Simulation summary

W(110)-(2×1)-O (θ = 1/2, 3-fold hollow sites), surface W atom (bonded to 2 O and 10 W, and to O of the adsorbate; 1.1 Å below the adsorbate-free surface's top heavy atom; one of 2 alike) beside reacted MoO2Cl2 (split into ClMoO2 (on W) and Cl (on W)), adsorbed at a surface density of 0.88 × 10¹⁴ per cm² / PBEsol ΔSCF on r2SCAN+rVV10 geometries (remark: its lab check passed, but had no case like this; other products may be lower) / W 4f7/2 core-level binding energy (CLBE, Fermi-level reference, aligned to one measured peak): 31.90 eV / tungsten 4f7/2 core-electron binding energy shift (ΔCEBE) from the same level in the substrate: 0.51 eV
a-Al$_2$O$_3$ between two W(110) contacts (6.2 extra O/nm²), W atom (bonded to 2 O at 2.06 to 2.14 Å, 1 N at 2.13 Å and 6 W at 2.69 to 3.24 Å; bonded to the added N; in the electrode's outer plane) at N on O's site (1.2 Å outside the electrode's outer plane) in a stack / r2SCAN ΔSCF (remark: atoms' shifts narrowly missed their lab check; one small model of the interface; the stack has a lower, rebuilt form) / W 4f7/2 XPS peak position in binding energy (E$_F$ = 0, calibrated to one measured peak): 31.61 eV / W 4f CLS vs. the average BE in the defect-free electrode interior: 0.50 eV
uncovered (111) face of iridium, W atom (bonded to 5 Cl, and to 3 Ir of the surface) of intact adsorbed WCl5, adsorbed at a surface density of 0.98 × 10¹⁴ per cm² / RPBE ΔSCF on r2SCAN+rVV10 geometries (remark: its lab check passed, but had no case like this; its calibration, in a metal, may not carry over; about the mean of a spin-split line; less sure for a transition metal in a compound) / W 4f7/2 core-level binding energy (CLBE, Fermi-level reference, aligned to one measured peak): 32.39 eV
bare Si(100), with buckled dimers (p(2×2)), W atom (in Cl3W; bonded to 3 Cl, and to 4 Si of the surface) of reacted WCl5 (split into Cl3W (on Si) and 2 × Cl (on Si)), coverage 0.85 per nm² / r2SCAN ΔSCF on r2SCAN+rVV10 geometries (remark: its lab check passed, but had no case like this; its calibration, in a metal, may not carry over; other products may be lower; less sure, as electrons probably drifted into a level that the hole pulls down; about the mean of a spin-split line; less sure for a transition metal in a compound) / W 4f7/2 BE (vs. E$_{vac}$ of the adsorbate-free surface, one-point calibration to experiment): 37.54 eV
uncovered (111) face of copper, W atom (in C4O4W; bonded to 4 C, and to 4 Cu of the surface) of the adsorbed product of the step W(CO)5* → W(CO)4* + CO* (earlier: W(CO)6 dissociates at its bond to CO), adsorbed at a surface density of 1.14 × 10¹⁴ per cm² / RPBE ΔSCF on r2SCAN+rVV10 geometries (remark: its lab check passed, but had no case like this; its calibration, in a metal, may not carry over; the product may have lower forms; less sure for a transition metal in a compound) / W 4f7/2 core-level binding energy (CLBE, Fermi-level reference, aligned to one measured peak): 30.80 eV
Mo(110), with half a layer of O in threefold hollows (2×1), W atom (bonded to 5 Cl, and to O of the surface) of intact adsorbed WCl5, coverage 0.89 per nm² / RPBE ΔSCF on r2SCAN+rVV10 geometries (remark: its lab check passed, but had no case like this; partly dissociated, with a bond stretched by over 18%; its calibration, in a metal, may not carry over; at best metastable, as a reacted form is lower; about the mean of a spin-split line; may include a change of magnetic state; less sure for a transition metal in a compound) / W 4f7/2 core-level binding energy (CLBE, Fermi-level reference, aligned to one measured peak): 32.43 eV
uncovered (0001) face of cobalt, W atom (in F4W; bonded to 4 F, and to Co of the surface) of the adsorbed product of the step WF5* → WF4* + F* (earlier: WF6 dissociates at its bond to F), adsorbed at a surface density of 1.19 × 10¹⁴ per cm² / r2SCAN ΔSCF on r2SCAN+rVV10 geometries (remark: its lab check passed, but had no case like this; its calibration, in a metal, may not carry over; the product may have lower forms; less sure for a transition metal in a compound) / W 4f7/2 core-level binding energy (CLBE, Fermi-level reference, aligned to one measured peak): 33.50 eV
clean AlN(10$\bar{1}$0), W atom (in C6O5W; bonded to 6 C, and to Al of the surface) of reacted W(CO)6 (split into C6O5W (on Al and N) and O (on Al)), adsorbed at a surface density of 1.08 × 10¹⁴ per cm² / r2SCAN ΔSCF on r2SCAN+rVV10 geometries (remark: its lab check passed, but had no case like this; its calibration, in a metal, may not carry over; other products may be lower; less sure for a transition metal in a compound) / W 4f7/2 BE (vs. E$_{vac}$ of the adsorbate-free surface, one-point calibration to experiment): 36.67 eV